Computed values

| Crystal | Space group | Case | Theory | Remark | Step-edge energy per unit length normalised by that of the close-packed B-type edge (triangular microfacet) | Isolated-step energy per unit length (extrapolated from terrace widths of 6.4 to 13.6 Å) [meV/Å] |
|---|---|---|---|---|---|---|
| cubic platinum | No. 225 | A step (close-packed, with a square microfacet) on the (111) surface, no reconstruction, monolayer-high | r2SCAN+rVV10 on rescaled PBEsol geometries | this method missed its lab check; run without spin, though a magnetic state lies lower | 1.41 | 123.5 |